Formula & Space group & Case & Functional & Result \\
\hline
β-NaFeO2-type magnesium silicon nitride(010) surface & - & 16.2 Å thick film & DFT (PBEsol) & average nearest-neighbor distance ⟨d$_{NN}$⟩ 1.806 Å; slab thickness between the outermost nuclei 14.94 Å; smallest interatomic separation 1.644 Å \\
B2 ruthenium aluminide(110) surface & Pm$\bar{3}$m & 8.5 Å thick film & DFT (PBE) & average nearest-neighbor distance ⟨d$_{NN}$⟩ 2.588 Å; slab thickness between the outermost nuclei 6.339 Å; smallest interatomic separation 2.582 Å \\
MnCrGe$_{2}$(110) surface & Fm$\bar{3}$m & 6.2 Å thick film & DFT (LDA) & average nearest-neighbor distance ⟨d$_{NN}$⟩ 2.478 Å; slab thickness between the outermost nuclei 4.491 Å; smallest interatomic separation 2.428 Å \\
Ta$_{2}$W(110) surface & P4/mmm & 4.6 Å thick film & DFT (PBE) & average nearest-neighbor distance ⟨d$_{NN}$⟩ 2.663 Å; slab thickness between the outermost nuclei 2.213 Å; smallest interatomic separation 2.644 Å \\
indium arsenide (InAs) & - & (110) surface slab, thickness ≈ 9 Å, P substituted for the outermost As & DFT (PBEsol) & average nearest-neighbor distance ⟨d$_{NN}$⟩ 2.563 Å; out-of-plane distance between the outermost atoms 6.738 Å; minimum distance d$_{min}$ from a substitution site to any atom in the rest of the slab 2.547 Å \\
Bi2Se3 & Pnma & (100) surface, 5.8 Å film & DFT (LDA) & average nearest-neighbor distance ⟨d$_{NN}$⟩ 2.726 Å; slab thickness between the outermost nuclei 5.370 Å; smallest interatomic separation 2.655 Å \\
VOBr & Pmmn & sheet, 1 layer & PBE+D3(BJ) & average nearest-neighbor distance ⟨d$_{NN}$⟩ 2.137 Å; out-of-plane distance between the outermost atoms 5.464 Å; a-axis length 3.413 Å; lattice parameter b 3.752 Å \\
Fe$_{3}$Co$_{2}$Ni(11$\bar{2}$0) surface & P$\bar{3}$m1 & 8.0 Å thick film & DFT (PBE) & average nearest-neighbor distance ⟨d$_{NN}$⟩ 2.417 Å; slab thickness between the outermost nuclei 6.172 Å; smallest interatomic separation 2.365 Å \\